r2SCAN meta-GGA predicts that cubic CoH₆MgNa in F4̄3m has a computed band gap of 1.70 eV.
HSE06 hybrid DFT predicts that cubic LuO₆PaRa₂ in Fm3̄m has a computed band gap of 5.38 eV.
r2SCAN meta-GGA gives cubic Ga₂LiRe in Fm3̄m a computed band gap of 0.00 eV.
HSE06 hybrid DFT gives Tb6MgO6Cl8 in P-4m2 (remark: 4f levels left out) a computed band gap of 5.85 eV.